First-principles data

HSE run on V6O7 (R-3) finished: computed direct gap Eg^dir = 1.20 eV, calculated density = 5.28 g/cm³, ΔE vs. competing phases = 12 meV atom⁻¹
HSE run on monoclinic Be16Mg7N15 (C2/m) finished: computed direct gap Eg^dir = 2.29 eV
HSE run on monoclinic CdO2Rb2 (P21/c) finished: computed direct gap Eg^dir = 1.69 eV
HSE run on tetragonal F2Ga2Mg6O18Sb2Zn5 (I-4) finished: computed direct gap Eg^dir = 3.70 eV
HSE run on GdCu18In9Ga8O36 (P1) finished: computed direct gap Eg^dir = 1.96 eV
HSE run on Nb3Sb2Te5 (I-43m) finished: computed direct gap Eg^dir = 1.50 eV, computed Eg (with SOC) = 1.17 eV
HSE run on triclinic As2BrCuFInO4 (P-1) finished: computed direct gap Eg^dir = 3.14 eV, computed Eg (with SOC) = 3.10 eV
HSE run on tetragonal O2STeTh2 (P4/nmm) finished: computed direct gap Eg^dir = 0.91 eV